Computed values

DFT-r2SCAN gives Mo on the Ni site at the Σ3 (112)[11̄0] symmetric tilt grain boundary of CsCl-type NiAl (solute coverage 1.24 atoms/nm²) a shortest Mo-Al contact of 2.51 Å, a shortest Mo-Ni contact of 2.83 Å, a net Bader charge of the Mo solute atom of -2.52 e and an expansion normal to the boundary relative to the clean boundary of 0.05 Å.